CdS [P63mc], slip by 1/3[-12-10] on (10-10), between atomic planes 1.20 Å apart, between its closer planes | HSE06 on r²SCAN geometries (remark: not checked against measurements) | unstable stacking fault energy (relaxed only along the normal) 925 mJ/m²